Calculated properties

tetragonal BaAg2Br8 (barium silver bromide) (space group I422) (-1% [110] uniaxial strain) was studied in PET-MAD-S 1.6 (machine-learned potential) (remark: doubtful: it relaxed to a cell whose proportions differ from the given one's by over 8%; without LO-TO splitting), where its highest Γ-point phonon frequency equals 247 cm^-1.
Within MACE-MPA-0 (machine-learned potential), Ti2FeIr2PdAl2 (space group P-4m2) (remark: without LO-TO splitting) is found to have a highest Γ-point phonon frequency of 303 cm^-1.